Simulation summary

Al-Sc compound Al3Sc [Pm-3m, cubic], antisite mixing between the sublattices, long-range order parameter S = 0.90, with 1 fully ordered and 0 fully disordered
functional: PBEsol
typical distance from Sc to the nearest Sc: 4.02 Å
typical distance from Sc to the nearest Al: 2.87 Å
typical distance from Al to the nearest Al: 2.87 Å